Q: What does PET-MAD-S 1.6 (machine-learned potential) give for WIrO4 (#65)?
A: The bulk modulus is 258 GPa.